Computed values

| formula | system | theory | remark | log10 of the molecular desorption rate constant in s⁻¹ at 250 °C | log10 of the molecular desorption rate constant in s⁻¹ at 400 °C |
|---|---|---|---|---|---|
| methyl-functionalized amorphous SiO₂ (model of SiOCH) with 2.8 Si-CH₃/nm² and 1.4 OH/nm² | MoO2Cl2 adsorbed on a full inhibitor layer of (dimethylamino)trimethylsilane (bound by SiMe3(NMe2) + H* → SiC3H9* + C2H7N; 0.7 per nm²), surface cell area 1.45 nm² | transition-state theory on HSE06-D3(BJ)//r²SCAN+rVV10 | not checked against measurements; one patch of a glass that a learned potential made; the slab may have a lower form; with estimated vibrations | 11.5 | 12.6 |